formula; system; theory; sum of Fe atomic spin populations [electrons]; sum of Ga atomic spin populations [electrons]; sum of Li atomic spin populations [electrons]; sum of N atomic spin populations [electrons]
wurtzite gallium(III) nitride; iron–lithium complex (Fe_Ga–Li_Ga), charge state -2, total spin 5/2, point group approx. Cs; hybrid DFT (HSE06); 4.11; 0.11; 0.01; 0.78